Calculated properties

compound  symmetry  functional  result  measured
tantalum oxide nitride  I4₁md  r2SCAN meta-GGA  theoretical density 8.93 g/cm3; E_hull (compound itself excluded from the hull) 74 meV/atom; cohesive energy of the solid 7.30 eV/atom  -
zinc aluminum telluride  I4̄  r2SCAN meta-GGA  theoretical density 4.81 g/cm3; E_hull (compound itself excluded from the hull) -15 meV/atom; cohesive energy of the solid 3.11 eV/atom  density = 4.95 g/cm³ (defect chalcopyrite (uncertain))
Cs₃Pt₂Ge₂Br  Cmcm  r2SCAN meta-GGA  theoretical density 5.63 g/cm3; E_hull (compound itself excluded from the hull) 35 meV/atom; cohesive energy of the solid 3.64 eV/atom; total density of states (TDOS) at E_F 0.17 per eV per atom  -
LiAg(SO₄)₂  P2₁/c  r2SCAN meta-GGA  theoretical density 3.42 g/cm3; E_hull (compound itself excluded from the hull) 44 meV/atom; cohesive energy of the solid 4.03 eV/atom  -